According to r²SCAN+D3(BJ), triclinic C$_{12}$H$_{10}$Cl$_{2}$HgN$_{2}$O$_{4}$ in No. 2 ((001) plane strained biaxially by -4.5%, remaining dimensions unchanged) (remark: doubtful) has a directionally averaged hole effective mass (harmonic mean) of 2.308 mₑ.

At the rVV10 level, C14H12Cl6Si2 in P-1 (at 1 GPa) (remark: doubtful: the cell isn't fully relaxed) shows a directionally averaged hole effective mass (harmonic mean) of 4.173 mₑ.

At the LDA level, monoclinic CuNCO in No. 8 (under uniaxial strain of +1.2% in the [010] direction) (remark: doubtful) shows a directionally averaged hole effective mass (harmonic mean) of 3.401 mₑ.

According to PBEsol, cubic RbPbRhF$_{6}$ (rubidium lead rhodium fluoride) in No. 216 (remark: doubtful) has a directionally averaged hole effective mass (harmonic mean) of 5.161 mₑ.